Calculated properties

rhombohedral bismuth magnesium sulfide (Bi2MgS4) [#166] was studied in r2SCAN shifted to the HSE06 gap + SOC, where its refractive index at 589 nm (across c) equals 3.91 and its refractive index at 589 nm (along c) equals 3.72.

Within r2SCAN shifted to the HSE06 gap, CuAsOSe [P21] is found to have a refractive index at 589 nm (at 14° from c) of 3.08, a refractive index at 589 nm (along b) of 3.17 and a refractive index at 589 nm (at 15° from a) of 3.39.

Within r2SCAN shifted to the HSE06 gap, trigonal strontium rhodium hafnium oxide (Sr4Rh2HfO9) [#150] is found to have a refractive index at 589 nm (across c) of 2.05 and a refractive index at 589 nm (along c) of 2.27.

tetragonal copper gold gallium sulfide (CuAuGa2S4) [#82] was studied in r2SCAN shifted to the HSE06 gap, where its refractive index at 589 nm (across c) equals 2.97 and its refractive index at 589 nm (along c) equals 2.86.

Within r2SCAN+U shifted to the HSE06 gap, Na3Sc3CrO8 [R-3m] is found to have a refractive index at 589 nm (across c) of 2.01 and a refractive index at 589 nm (along c) of 1.84.

Within r2SCAN+rVV10 shifted to the HSE06 gap, β-diselenium dibromide is found to have a refractive index at 589 nm (along b) of 2.35, a refractive index at 589 nm (at 12° from c) of 2.47 and a refractive index at 589 nm (at 18° from a) of 2.96.

Within r2SCAN+rVV10 shifted to the HSE06 gap, triclinic C15H17N3O2S [#2] is found to have a refractive index at 589 nm (at 16° from a) of 1.66, a refractive index at 589 nm (at 40° from b) of 2.13 and a refractive index at 589 nm (at 35° from c) of 3.41.

Within r2SCAN shifted to the HSE06 gap, monoclinic La5As2O10Cl [#12] is found to have a refractive index at 589 nm (at 5° from c) of 1.99, a refractive index at 589 nm (along b) of 2.04 and a refractive index at 589 nm (nearly perpendicular to the bc plane) of 2.06.

Within r2SCAN shifted to the HSE06 gap, monoclinic Ca3Cu3(AsO4)4 [#5] is found to have a refractive index at 589 nm (at 12° from c) of 1.73, a refractive index at 589 nm (along b) of 1.77 and a refractive index at 589 nm (at 15° from a) of 1.82.

rhombohedral potassium scandium indium chloride (KScIn2Cl6) [#148] was studied in r2SCAN+rVV10 shifted to the HSE06 gap, where its refractive index at 589 nm (across c) equals 1.97 and its refractive index at 589 nm (along c) equals 1.99.

Within r2SCAN+U shifted to the HSE06 gap, triclinic Fe2Ti3P6O24Te [#1] is found to have a refractive index at 589 nm (at 36° from b) of 1.60, a refractive index at 589 nm (at 58° from a) of 1.84 and a refractive index at 589 nm (at 53° from c) of 1.85.

Within r2SCAN shifted to the HSE06 gap, monoclinic AgCu4(PO4)3 [#15] is found to have a refractive index at 589 nm (at 5° from c) of 1.77, a refractive index at 589 nm (nearly perpendicular to the bc plane) of 2.04 and a refractive index at 589 nm (along b) of 2.08.

Within r2SCAN+U+rVV10 shifted to the HSE06 gap, CsMo3Br3Cl4 [P-31c] is found to have a refractive index at 589 nm (across c) of 2.34 and a refractive index at 589 nm (along c) of 2.31.

Within r2SCAN shifted to the HSE06 gap, tetragonal calcium cobalt nitride (CaCoN) [#123] is found to have a refractive index at 589 nm (across c) of 2.46 and a refractive index at 589 nm (along c) of 5.61.

Within r2SCAN shifted to the HSE06 gap, tetragonal lithium molybdenum nitride (Li6MoN4) [#137] is found to have a refractive index at 589 nm (across c) of 2.43 and a refractive index at 589 nm (along c) of 2.23.

rhombohedral sodium scandium vanadium oxide (Na4Sc3VO8) [#166] was studied in r2SCAN+U shifted to the HSE06 gap, where its refractive index at 589 nm (across c) equals 1.93 and its refractive index at 589 nm (along c) equals 1.80.